First-principles data

Compound; Symmetry; Functional; Remark; Highest-frequency Γ mode without LO–TO splitting [1/cm]
Y2CrSbO7; Imma; r2SCAN+U; without LO-TO splitting; 795